At the r2SCAN+D3(BJ) level, C8H4N2S2 (P21/c) (at 4.5 GPa) shows a hole effective mass m$_h$* harmonically averaged over directions of 1.722 m_0. At the r2SCAN meta-GGA level, As$_2$Ca$_4$CdMgP$_2$ (Cm) (+0.5% biaxial strain in the (001) plane) shows a hole effective mass m$_h$* harmonically averaged over directions of 0.955 m_0, a total energy per atom referenced to zero strain of 0.365 meV/atom and a mean in-plane stress (negative in compression) of 0.540 GPa.